First-principles data

* Cl segregated at the Σ7 (321)[-111] symmetric tilt grain boundary in fcc Cu, energetically preferred site, 0.96 nm² of boundary area per solute atom: r2SCAN solute-to-nearest-Cu distance for the Cl solute 2.37 Å, Bader partial charge of the Cl impurity atom -0.59 e, Voronoi volume of the Cl solute 14.1 Å³
* Cl segregated to the coincidence interface between Cu(111) and Ti(0001), most stable site, solute coverage 1 per 0.66 nm², surface-cell ratio 4:3, rotation angle 30°, Ti strain -0.6% and -0.6%: r2SCAN (remark: an idealized interface, with no sites tried inside the Ti; a lower, rearranged form isn't counted) solute-to-nearest-Cu distance for the Cl solute 2.26 Å, solute-to-nearest-Ti distance for the Cl solute 2.30 Å, Hirshfeld magnetic moment of the Cl solute 0.00 μB, Voronoi volume of the Cl solute 13.9 Å³